Simulation summary

Q: What does r2SCAN+rVV10 give for copper on the palladium site in HfZr₂Pd (#123) (1 in 8)?
A: The mean density of states in a window of roughly ±0.4 eV centred on EF is 0.880 states/eV per atom.

Q: What does r2SCAN+SOC give for a neutral barium self-interstitial in Li₄Ba₃Bi₄ (#12) (33-atom cell)?
A: The mean density of states in a window of roughly ±0.4 eV centred on EF is 0.114 states/eV per atom.

Q: What does hybrid DFT (HSE06) give for germanium on the aluminum site (next to 4 Al, 4 Nb and 4 Ti) in Ti₃NbMoAl₃ (#99) (1 in 12)?
A: The mean density of states in a window of roughly ±0.4 eV centred on EF is 0.546 states/eV per atom.

Q: What does hybrid DFT (HSE06) give for titanium on the tungsten site in HfTaW₂Si₂ (#42) (25% Ti)?
A: The mean density of states in a window of roughly ±0.4 eV centred on EF is 0.462 states/eV per atom.

Q: What does DFT (PBEsol) give for NpSi₂ (#15)?
A: The mean density of states in a window of roughly ±0.4 eV centred on EF is 1.819 states/eV per atom and the maximum spin magnetic moment on a single atom is 3.306 μB.

Q: What does DFT (PBEsol) give for a neutral gold vacancy defect (6-fold site) in YAu₅ (#216) (24-atom cell)?
A: The mean density of states in a window of roughly ±0.4 eV centred on EF is 0.433 states/eV per atom.

Q: What does hybrid DFT (HSE06) give for zirconium on the vanadium site in Nb₂VMo (#216) (1 in 8)?
A: The mean density of states in a window of roughly ±0.4 eV centred on EF is 0.967 states/eV per atom.

Task: estimate the DFT (PBEsol) result for Y₂Pd₆Sb₃ (#189).
Answer: mean density of states in a window of roughly ±0.4 eV centred on EF 0.434 states/eV per atom, VRH shear modulus G 25.01 GPa, isotropic Young's modulus in the Voigt–Reuss–Hill (VRH) scheme 69.79 GPa, C11 138.3 GPa, C12 107.8 GPa and C13 88.17 GPa